Computed values

Crystal	Symmetry	Functional	in-plane electron effective mass m*ab [m_0]	Electron effective mass along the c axis [m_0]
KNdTe₄	P4/nbm	r²SCAN+rVV10	0.36	6.6